[HSE06 on r2SCAN geometries] InGaZnO4 (amorphous, quench rate = 270 K/ps), O atom (bonded to 2 In and 2 Ga; 2.66 Å from the defect) at an O vacancy with one H 4.6 Å away (charge +1; as H on metal; the missing O was bonded to 1 In and 3 Zn; the metals nearest to the vacant site are Zn at 1.9 Å, Zn at 2.3 Å, In at 2.6 Å, Zn at 2.9 Å and Ga at 3.2 Å) (remark: such values missed their lab check; a learned potential made the glass; includes a lasting rearrangement of the glass): ¹⁷O quadrupole coupling C_Q (eQV_zz/h) = 4.07 MHz
[HSE06 on r2SCAN geometries] amorphous In-Ga-Zn-O (In:Ga:Zn = 5:1:6), Zn atom (with a share of the trapped electrons; neighbours O at 2.08, 2.11 and 2.17 Å; nearest metal Zn at 2.60 Å; 1.56 Å from the defect) at an O vacancy (charge 0; the missing O was bonded to 4 Zn; nearest metals Zn at 1.6 Å, Zn at 1.6 Å, Zn at 1.7 Å, Zn at 2.1 Å and Ga at 3.5 Å) (remark: such values missed their lab check; a learned potential made the glass): ⁶⁷Zn NQCC (C_Q) = 14.7 MHz, EFG asymmetry parameter η = 0.53
[r2SCAN with HSE06 band edges] lead zirconium oxide (Pbam), Sr_Zr center (remark: a further charge may be stable): most positive stable charge state = 0.00 e, q_min (lowest stable charge state) = -2 e
[HISS] h-boron nitride, Si_B center, spin-polarized, total moment 0 μB at charge state +1 and 1 μB at charge state 0 (remark: one vibration describes it poorly; such values missed their lab check): Huang-Rhys parameter for charge state +1, from the relaxed geometry of charge state 0 = 44, effective phonon energy at charge +1, +1/0 configuration coordinate = 43 meV, effective phonon energy at charge 0, +1/0 configuration coordinate = 26 meV, emission bandwidth at 0 K for hole capture by a center of charge 0 = 0.45 eV
[RPBE//r2SCAN+rVV10] hydroxylated beta-phase Ga2O3(010) carrying 5.8 on-top OH and 5.8 bridging OH per nm², etch step *Ga + *OH + HF(g) + HF(g) → *Ga-F + HF(g) + H2O(g) (HF turning OH into H2O, with a second HF as the proton's relay), simulation box with 1.37 nm² in-plane area (remark: not checked against measurements; a better way to the gas may need less; a higher saddle may lie on the way; the saddle covers only a later part of the step): largest forward energy span between any two states of the reaction profile, including desorption = 1.11 eV
[PBEsol on HSE06 geometries] cubic yttrium(III) oxide (Ia-3), (Zr_Y–F_O) defect complex, charge +1, spin 1/2, on the Y site with 6 O at a mean 2.28 Å, about C1 symmetry, nucleus: Y with 6 O at 2.25 to 2.34 Å, 3.48 Å from the atom with the most spin: net spin within the atom's Voronoi cell = 0.005 electrons
[r2SCAN+rVV10] clean AlN(10-10), neutral B atom on Al's site, 1.23 nm² cell: average boron–host bond length in the first atomic layer of the surface = 1.52 Å, d_mean of the B–host bonds, B in the 2nd atomic layer = 1.64 Å, d_mean of the B–host bonds, B in the 3rd atomic layer = 1.67 Å, average B bond length to host neighbours, 4th atomic layer = 1.67 Å, average B–host bond length for B in the sixth atomic layer = 1.67 Å
[RPBE//rev-vdW-DF2] Hf(NH2)(HF)F2 adsorbed on the Hf/N termination of HfN(100) (remark: the same calculation in rev-vdW-DF2 missed its lab check; some starts fell apart, so it may be short-lived): formation energy ΔE_f with respect to solid hafnium and gaseous HF, NH3 and H2 = -4.78 eV
[rev-vdW-DF2] bare Ir(111), band of the Ir-H stretch of IrH bonded to 9 Ir (one mode per cell) at the reacting site after the step GeH4 → GeH3* + H*, 1.0 nm² cell (remark: such values missed their lab check in r2SCAN+rVV10; the product may have lower forms): band position (harmonic approximation) = 2131 cm-1
[r²SCAN] non-polar orthorhombic (Pbcn) HfO2 with Ti on 12.5% of the cation sites, clamped to the polar phase's (001) plane at -2% biaxial strain, in its own lowest orientation, one quasi-random Hf28Ti4O64 cell (remark: not checked against measurements): pseudocubic lattice parameter, shortest axis = 4.890 Å, b_pc (a_pc ≤ b_pc ≤ c_pc) = 5.134 Å, longest edge of the pseudocubic cell = 5.703 Å
[TASK] Al on In's site with added F near the interface of amorphous HfO2 on amorphous In2O3, 6.7 Å into the amorphous In2O3 from interface 1 (remark: one site in one model; shallow levels aren't counted; includes a wider rearrangement of the stack; a charge that is stable in HSE06 wasn't tried in r2SCAN): preferred charge state for a Fermi level at the valence band top of amorphous In2O3 = 2 e, q at E_F = E_CBM of amorphous In2O3 = -1 e
[r2SCAN on r2SCAN+rVV10 geometries] polar o-phase (Pca21) ZrO2 (001) film with 6 layers of metal ions and vacuum on both sides, polar c axis, 1×2 cell, 2 OH⁻ on the P+ face and 2 H⁺ on the P− face, 2 Gd_Zr + 1 V_O per 53 Å² cell, Gd in the outermost cation layer of the P− face (remark: not checked against measurements; includes a lasting rearrangement of the host): energy to dissolve cubic bixbyite Gd2O3 in the host and precipitate monoclinic ZrO2 = -0.349 eV per Gd
[r²SCAN] amorphous In-Ga-Zn-O (In:Ga:Zn = 4:2:3), O atom (neighbours In at 2.00 Å (which has 5 O), In at 2.04 Å (5 O), In at 2.10 Å (5 O); 2.44 Å from the defect) at an O vacancy holding two H (charge 0; as two H on metals; the missing O was bonded to 1 In, 1 Ga and 2 Zn; nearest metals Ga at 1.6 Å, Zn at 1.9 Å, In at 2.5 Å, Zn at 2.7 Å and Zn at 3.4 Å) (remark: such values missed their lab check; a learned potential made the glass): ¹⁷O quadrupole coupling C_Q (eQV_zz/h) = 5.58 MHz, EFG asymmetry parameter η = 0.48
[rev-vdW-DF2] reaction NiCp(NO)(g) + SiCl4(g) + 5 H2(g) → NiSi(s) + CpH(g) + 4 HCl(g) + NH3(g) + H2O(g) (remark: this method missed its lab check, putting depositions too far uphill): ΔE_elec of reaction = -1.24 eV, Δ_rG at 200 °C, p_i = 1 bar for every gas = -1.15 eV, Δ_rG at 300 °C, p_i = 1 bar for every gas = -1.24 eV, Δ_rG at 400 °C, p_i = 1 bar for every gas = -1.32 eV
[ωB97M-V/SMD//B3LYP-D4] first transition state in the aqueous oxidation of the Si-Si bond of SiH(OSiH3)(SiH3)-SiH3 (a cluster model of silicon's native oxide) by H2O2 with HF, 3 further explicit waters, etchant at 1 mol/L, its parts already together, multistep oxidation; at this point: Si-O forms and 2 H transfers: WBI of the Si–Si bond to the leaving group = 0.96, IAO-derived charge of the silicon center = 0.66 e, IAO partial charge of the leaving silicon atom = 0.34 e, WBI of the forming Si–O bond = 0.31
[ωB97M-V//ωB97X-D3(BJ)] reactant complex of the gas-phase abstraction Ir(acac)(CO)2 + F → Ir(CH3C(O)CHC(CH2)O)(CO)2 + HF, doublet; acac: acetylacetonate (remark: not checked against measurements): H − H(separated reactants) at 298 K = -209.8 kJ/mol
[r2SCAN on HSE06 geometries] 2H-aluminum nitride, (Si_Al–Ge_Al) defect complex, charge -1, spin 1/2, about Cs symmetry, nucleus: Si with 4 N at 1.68 to 1.81 Å, part of the defect, 3.47 Å from the atom with the most spin (remark: this charge is never the stable one; the isotropic part lacks core polarization): A_iso(²⁹Si) = 0.11 MHz, b(²⁹Si) (A∥ = a + 2b) = -1.31 MHz
[RPBE ΔSCF on r2SCAN+rVV10 geometries] Ru(0001) with a quarter monolayer of atomic oxygen adsorbed at hcp hollows in a (2×2) arrangement, C atom (bonded to 3 H and N) of intact adsorbed HNEtMe, surface coverage 0.99 nm⁻² (remark: its lab check passed, but had no case like this): C 1s BE (vs. E_F, one-point calibration to experiment) = 285.45 eV
[r2SCAN with semicore states] non-crystalline In-Ga oxide of metal composition In:Ga = 1:2, In atom (bonded to 6 O at 2.06 to 2.28 Å), quenched structure 5, no defects (remark: such values missed their lab check, which had only other elements; a learned potential made the glass): ¹¹⁵In C_Q = -203 MHz
[r2SCAN+rVV10] polar o-phase (Pca21) ZrO2 (111) film with 6 layers of metal ions and vacuum on both sides, polar axis c, with 1 × (OH⁻ added on the positive face and H⁺ added on the negative face), doped with 1 Ge for Zr per 46 Å² cell, dopants in the outermost cation layer at the polarization's negative face (remark: this method missed its lab check; includes a lasting rearrangement of the host): ΔE_seg(Ge) relative to the middle of the film, < 0 if favorable = -0.516 eV per Ge
[r2SCAN+rVV10//rev-vdW-DF2] sublimation Ag4(C10H17N2)4(s) → Ag4(C10H17N2)4(g) (C10H17N2 has SMILES CC1(C)CC2CC(C)(C)[N-]C2=N1), molecular crystal, space group Fddd, 2 formula units per primitive cell, an ordered model of a disordered crystal (remark: the same calculation in rev-vdW-DF2 missed its lab check on differences between like compounds): static sublimation energy without vibrational contributions = 236.7 kJ/mol, enthalpy of sublimation at 298 K = 232.4 kJ/mol
[RPBE] diffusion of S in bulk bcc Mo (remark: the same calculation in r2SCAN missed its lab check): substitutional S energy relative to the most stable S site there = 0.00 eV, relative energy of the S interstitial or interstitialcy, referenced to the most stable S state there = 2.50 eV
[HSE06] 4H-silicon carbide, (C_i–Ga_Si) defect complex, 4H polytype, charge 0, spin 1/2, on the quasi-cubic site of Si, about Cs symmetry, nucleus: Si with 4 C at 1.79 to 1.86 Å, 1.79 Å from the atom with the most spin, mean of 2 alike (remark: the isotropic part lacks core polarization): A_iso(²⁹Si) = -84.9 MHz, b(²⁹Si) (A∥ = a + 2b) = -11.4 MHz
[r²SCAN] amorphous In-Ga-Zn-O (In:Ga:Zn = 1:4:1), In atom (neighbours O at 2.03, 2.15, 2.16, 2.18, 2.32 and 2.34 Å; nearest metal Ga at 2.97 Å; 2.87 Å from the defect) at interstitial H (charge +1; as a hydroxyl; nearest metals Ga at 2.2 Å, Zn at 2.4 Å, Ga at 2.7 Å, In at 2.8 Å and In at 2.9 Å) (remark: such values missed their lab check, which had only other elements; a learned potential made the glass): ¹¹⁵In C_Q = -225 MHz, EFG asymmetry parameter η = 0.30
[r²SCAN] amorphous In-Ga oxide (In:Ga = 2:1), H atom (neighbours In at 1.89 Å (which has 5 O), In at 2.02 Å (5 O), In at 2.18 Å (5 O); nearest O at 2.53 and 2.58 Å) at an O vacancy holding one H (charge +1; as H on metal; the missing O was bonded to 3 In and 1 Ga; nearest metals In at 2.2 Å, In at 2.2 Å, In at 2.2 Å, Ga at 2.3 Å and Ga at 4.0 Å) (remark: such values missed their lab check, which had only other elements; a learned potential made the glass; the sign means little, as η is near 1): C_Q(²H) = -0.035 MHz, EFG asymmetry parameter η = 0.90
[r2SCAN+rVV10//rev-vdW-DF2] dissociation of adsorbed AlClI into AlCl* and I* on Al-terminated NiAl(100) (remark: this method puts whole depositions too far uphill): ΔE of reaction with adsorbates at infinite separation = -0.75 eV
[RPBE on rescaled rev-vdW-DF2 geometries] near-surface N diffusion into the Si-terminated (112) slab of tetragonal WSi2, initial state: most stable subsurface site down to 2.15 Å, final state: most stable site 2.15–4.3 Å deep, moving atom: the most weakly adsorbed of 4 N per cell (4.8 nm⁻²), others remain adsorbed (remark: not checked against measurements; not the effective barrier, as the route passes a lower minimum that would trap the atom): E_TS − E_IS without zero-point energy = 1.88 eV
[r2SCAN+rVV10 on r2SCAN geometries] hydroxylated monoclinic HfO2(-111), with 2.3 terminal OH, 2.3 bridging OH and 2.3 H2O per nm², recoil ejection of OH from the surface, kick along the outward normal to the group OH as a whole, which has 1 O-Hf bond to the surface and whose O lies 0.56 Å below the highest atom, 1.31 nm² cell at 0 K (remark: not checked against measurements): unrelaxed removal energy of neutral OH (all atoms fixed) = 6.13 eV
[LAK on r2SCAN geometries] non-crystalline In-Zn oxide of metal composition In:Zn = 5:1, O atom (bonded to 4 In at 2.17 to 2.24 Å), quenched structure 3, no defects (remark: such values missed their lab check; a learned potential made the glass): ¹⁷O quadrupole coupling C_Q (eQV_zz/h) = 1.58 MHz
[HSE06 on r2SCAN+rVV10 geometries] polar o-HfO2 with 6.25% of the cations replaced by In and 1.56% of the O sites left vacant as compensation, film orientation (111), biaxial strain -2%, one Hf30In2O63 SQS, switching path: uniform, via Pbcm, oxygen through the cation planes (remark: not checked against measurements): ferroelectric switching energy barrier = 181.5 meV per formula unit
[r²SCAN] amorphous In-Ga-Zn-O (In:Ga:Zn = 10:1:1), In atom (with a share of the trapped electrons; neighbours O at 2.18, 2.19 and 2.29 Å; H at 1.86 Å; nearest metal Ga at 2.76 Å; 1.4 Å from the defect) at an O vacancy with one H 2.5 Å away (charge -1; as H on metal; the missing O was bonded to 2 In and 1 Ga; the metals nearest to the vacant site are In at 1.4 Å, Ga at 1.6 Å, In at 2.2 Å, In at 3.2 Å and In at 3.5 Å) (remark: a learned potential made the glass; metals trap two of the electrons, and in HSE06 such forms are almost never as stable as charge +1): gain ΔN_s in sphere-integrated s-state occupation, referenced to the same atom in the defect-free system = 0.11
[rev-vdW-DF2] Ta(CH3O)5 adsorbed on the N-terminated (10-11) surface of ε-TaN (remark: some starts fell apart, so it may be short-lived): minimum adsorbate–surface Ta–N distance = 2.23 Å, shortest adsorbate-surface Ta-Ta bond length = 2.94 Å, minimum adsorbate–surface O–Ta distance = 2.04 Å, maximum Ta-O bond length within the adsorbate = 2.22 Å, maximum C-O bond length within the adsorbate = 1.44 Å